DFT results

CuV2F12, O substituting for F (site 6 of 6) in a sheet, 2.08% O; HSE06; z<sub>max</sub> − z<sub>min</sub> of the atomic positions 7.159 Å; average distance from the dopant site to its nearest neighbor 1.715 Å; relative change in area per atom -2.330 %
Au<sub>6</sub>CuSn<sub>12</sub> in R-3, No. 148; r2SCAN+rVV10; cell volume per atom 25.1 Å3/atom
VAl12 in Im-3; PBEsol; cell volume per atom 16.3 Å3/atom
Ca<sub>2</sub>Pt<sub>3</sub>ZnSi<sub>4</sub> in P-4m2, No. 115, Zn<sub>Si</sub> (q = 0) defect (site 3 of 3), 40-site supercell, all Δμ = 0 relative to the elemental phases; HSE06 (remark: doubtful: it includes the strain energy of another functional's geometry); formation energy E<sub>f</sub> 0.58 eV